Computed values

crystal & case & theory & remark & vertical distance above the highest heavy atom of the adsorbate-free surface [angstrom] \\
\hline
(111)-oriented CoSi$_2$ with a bare surface ending in the atomic planes Si, Co, Si & Cl atom (bonded to W; Cl-W 2.36 Å) of intact adsorbed WCl5, adsorption density 0.91 nm⁻² & r²SCAN+rVV10 & may be in another magnetic state; at best metastable, as a reacted form is lower & 4.3 \\
fluorinated (111)-oriented bixbyite Y$_2$O$_3$ surface with 3.1 μ-F per nm² & C atom (in C5HF6O2; bonded to 3 F and C; C-F 1.33 to 1.35 Å, C-C 1.54 Å) of reacted hexafluoroacetylacetone (enol) (split into C5HF6O2 (on Y) and H (on O)), adsorption density 0.52 nm⁻² & r²SCAN+rVV10 & other products may be lower & 2.7 \\